Calculated properties

Formula	Space group	System	Theory	Lowest zone-center optical phonon frequency (negative if imaginary) [1/cm]	Mean electronic dielectric constant ε∞	Orientationally averaged refractive index in the long-wavelength limit
RbKCaH4	No. 107	strained +5.4% in shear between [001] and [100]	DFT-r2SCAN	66.40	2.764	1.663